Calculated properties

formula  symmetry  case  functional  length of the most stretched Hf–O bond at 0% shear strain [Å]  length of the most stretched Hf–O bond at 1.4% shear strain [Å]  length of the most stretched Hf–O bond at 3.5% shear strain [Å]  length of the most stretched Hf–O bond at 5.2% shear strain [Å]  length of the most stretched Hf–O bond at 6.1% shear strain [Å]  length of the most stretched Hf–O bond at 7% shear strain [Å]
hafnium dioxide  #29  polar orthorhombic structure, axes b < c < a, in shear on (110) along [001], other stresses relaxed  DFT-r2SCAN  2.235  2.252  2.283  2.317  2.338  2.363